Computed values

Formula & Symmetry & Theory & Formation energy [eV/atom] \\
\hline
ZnGa5P6 & Cm & PBEsol & -0.33 \\
SrMg2F6 & Pnma & r2SCAN & -3.96 \\
PbSn2S5 & Cmcm & r²SCAN+rVV10 & -0.51 \\
ordered K0.5Na0.5P3 & #1 & r2SCAN & -0.38 \\
LaCaO2 & #141 & r2SCAN & -3.02 \\
Be2NiV & #225 & PBEsol & -0.13 \\
Zr8Re & P-6m2 & r2SCAN & 0.08 \\
CuLuO3 & #62 & r²SCAN+U+rVV10 & -2.28 \\
NaZnMoO5H & #62 & r²SCAN+rVV10 & -1.92 \\
NbSnGaO6 & #33 & HSE06 & -2.15 \\
BiSbSe3S & Cm & r²SCAN+rVV10 & -0.30 \\
Al3MnN4 & #215 & r2SCAN & -1.21 \\
ZnAg4Ba & #187 & r2SCAN & -0.17 \\
tantalum arsenide & #187 & r2SCAN & -0.64 \\
Mg3As2I12 & #147 & HSE06 & -0.74 \\
lithiated spinel TiLiO2 & - & r2SCAN & -2.83 \\